Calculated properties

* C7H4Ag2O6S (P-1): r2SCAN+rVV10 elastic tensor component C44 2.2 GPa, elastic tensor component C55 18.3 GPa, elastic tensor component C66 9.8 GPa, elastic tensor component C14 -1.4 GPa, elastic tensor component C15 -9.0 GPa, elastic tensor component C16 12.0 GPa
* SrCaGaSi (Amm2): r²SCAN average volume of strontium atoms by Bader partitioning 21.2 Å3, average volume of calcium atoms by Bader partitioning 16.5 Å3, average volume of gallium atoms by Bader partitioning 34.7 Å3, average volume of silicon atoms by Bader partitioning 36.8 Å3
* cubic zirconium tungstate (P213): r²SCAN electric field gradient Vzz at Zr 2.80 ×10²¹ V/m², ηQ(Zr) 0.00, Zr quadrupolar coupling magnitude 11.9 MHz, Zr NQR frequency ν_NQR (highest line) 3.58 MHz
* YTiF6 (Immm): r2SCAN+U magnetisation μ0M 0.082 T
* Cs2AgNdI6 (P-3m1): r2SCAN+rVV10 electron effective mass m* 0.82 mₑ
* Y2IrAl7Ge4 (P-421m): r²SCAN ΔEf -0.55 eV per atom
* ScZrSi (P-62m): r²SCAN electric field gradient Vzz at Sc -1.16 ×10²¹ V/m², ηQ(Sc) 0.19, Sc quadrupolar coupling magnitude 6.16 MHz, Sc NQR frequency ν_NQR (highest line) 1.31 MHz, electric field gradient Vzz at Zr 1.28 ×10²¹ V/m², ηQ(Zr) 0.66
* SrPt2Ga2 (P4/nmm): r²SCAN mean atomic volume 19.8 Å3/atom
* La4Mn3Sb8 (I-42m): r2SCAN+rVV10 electric field gradient Vzz at La -2.00 ×10²¹ V/m², ηQ(La) 0.74, La quadrupolar coupling magnitude 9.94 MHz, La NQR frequency ν_NQR (highest line) 2.01 MHz
* C5H7AgO2 (P21/c): r²SCAN r2SCAN band gap without spin-orbit coupling 2.79 eV
* BiNiO(AsO4) (P-1): r2SCAN+U elastic tensor component C45 22.3 GPa, elastic tensor component C46 0.2 GPa, elastic tensor component C56 7.3 GPa
* K2SrNi(NO2)6 (Fm-3): HSE06 calculated E_gap 3.79 eV
* C14H16Cu2I2N2S (P-1): r2SCAN+rVV10 number of electrons in occupied 2p states per C atom 2.6, normalized first moment of the occupied C 2p projected density of states about the VBM -6.40 eV, number of electrons in occupied 3p states per S atom 3.8, normalized first moment of the occupied S 3p projected density of states about the VBM -5.01 eV, number of electrons in occupied 5p states per I atom 5.5, normalized first moment of the occupied I 5p projected density of states about the VBM -2.58 eV
* Pu2MgGe2 (P4/mbm): r²SCAN energy above the ground-state hull 21 meV/atom, cohesive energy per atom 3.78 eV per atom, density ρ 9.40 g/cc, formation energy per atom including spin-orbit coupling -0.588 eV per atom
* K2BeSnCl6 (R3): r2SCAN+rVV10 distance between the nearest beryllium and chlorine atoms 1.93 Å, distance between the nearest tin and chlorine atoms 2.52 Å, distance between the nearest potassium and chlorine atoms 3.09 Å
* Hg-1212 (P4/mmm): r²SCAN electron effective mass m* 0.92 mₑ